At the harmonic transition-state theory on rev-vdW-DF2 level, the reaction MoO((CH3)3CN)* → Mo((CH3)3CN)* + O* on Mo(111) (remark: this method missed its lab check on barriers) shows a log10 of the forward rate constant in s⁻¹ at 200 °C of 0.4, a log10 of the forward rate constant in s⁻¹ at 300 °C of 2.6, a log10 of the forward rate constant in s⁻¹ at 400 °C of 4.2 and a lg(k_rev/s⁻¹) at 300 °C, site-normalised, unit coverages of 8.0. According to harmonic transition-state theory on r2SCAN+rVV10//rev-vdW-DF2, the reaction Ir(cyclo[CH2CHCHCHCHCH])(MeCp)* → Ir(MeCp)* + cyclo[CH2CHCHCHCHCH]* on Ir(211) (remark: the same calculation in rev-vdW-DF2 missed its lab check on barriers; a pose with a barely broken bond is lower; an earlier saddle may be higher) has a log10 of the forward rate constant in s⁻¹ at 200 °C of 13.0, a log10 of the forward rate constant in s⁻¹ at 300 °C of 13.1 and a log10 of the forward rate constant in s⁻¹ at 400 °C of 13.1. At the harmonic transition-state theory on rev-vdW-DF2 level, the reaction CC(O)CHC(C)O* → CC(O)CHCO* + C* on Rh(211) (remark: this method missed its lab check on barriers; a much lower path may exist) shows a log10 of the forward rate constant in s⁻¹ at 200 °C of -1.2, a log10 of the forward rate constant in s⁻¹ at 300 °C of 1.5, a log10 of the forward rate constant in s⁻¹ at 400 °C of 3.5 and a lg(k_rev/s⁻¹) at 300 °C, site-normalised, unit coverages of 0.3. At the harmonic transition-state theory on r2SCAN+rVV10//rev-vdW-DF2 level, the surface reaction NH₃(ads) → NH₂(ads) + H(ads) on Ru(0001) precovered with 1.9 ethylcyclopentadienyl groups per nm² (periodic surface cell of 1.59 square nanometres) (remark: the same calculation in rev-vdW-DF2 missed its lab check on clean surfaces' barriers) shows a log10 of the forward rate constant in s⁻¹ at 200 °C of 2.8, a log10 of the forward rate constant in s⁻¹ at 300 °C of 4.6, a log10 of the forward rate constant in s⁻¹ at 400 °C of 5.9, a lg(k_rev/s⁻¹) at 300 °C, site-normalised, unit coverages of 0.7 and a base-10 logarithm of the reaction probability per incident gas molecule at 300 °C, if not blocked by the layer of -3.9. According to harmonic transition-state theory on RPBE//rev-vdW-DF2, the elementary step CH₃N(C)CHC* + * → CH₃NC* + CHC* on Ni(111) has a log10 of the forward rate constant in s⁻¹ at 200 °C of 0.4, a log10 of the forward rate constant in s⁻¹ at 300 °C of 2.7, a log10 of the forward rate constant in s⁻¹ at 400 °C of 4.3 and a lg(k_rev/s⁻¹) at 300 °C, site-normalised, unit coverages of -0.4.